chalcostibite copper antimony disulphide (under uniaxial strain of -1.5% in the [100] direction) was studied in DFT-r2SCAN, where its longest distance from Cu to its first shell of neighbours equals 2.303 Å and its mean transverse strain equals 0.293 %.
Within DFT-r2SCAN, Cu2HgSiSeTe3 (Cm) (-3.6% uniaxial strain along [100]) is found to have a longest distance from Cu to its first shell of neighbours of 2.576 Å and a mean transverse strain of 1.134 %.
orthorhombic CuLa$_{2}$Pt (No. 38) (under biaxial strain of -3.6% in the (100) plane) was studied in DFT-r2SCAN, where its longest distance from Cu to its first shell of neighbours equals 3.137 Å and its strain normal to the (100) plane equals 4.744 %.
Within r2SCAN+D3(BJ), orthorhombic copper metagermanate (under biaxial strain of -0.5% in the (001) plane) (remark: not the ground state) is found to have a longest distance from Cu to its first shell of neighbours of 1.930 Å and a strain normal to the (001) plane of 0.505 %.